r2SCAN run on germanium(IV) selenide (Fdd2, no. 43) finished: V/N = 30.6 Å³/atom
r2SCAN run on Sr2SbCl (I4_1/amd, no. 141) finished: V/N = 34.8 Å³/atom
r2SCAN run on Fe2Co3Ga (P-62m, no. 189) finished: V/N = 11.6 Å³/atom
r2SCAN+U run on SnVO(PO4) (P-1, no. 2) finished: V/N = 12.7 Å³/atom
r2SCAN run on Sc8C4N (R-3m, no. 166) finished: V/N = 15.8 Å³/atom
r2SCAN run on Os2AuBe3 (P4/mmm, no. 123) finished: V/N = 11.5 Å³/atom
r2SCAN run on Hf5Ge3N (P6_3/mcm, no. 193) finished: V/N = 16.7 Å³/atom
r2SCAN run on Ba4TiSn3Si12O36 (P312, no. 149) finished: V/N = 13.8 Å³/atom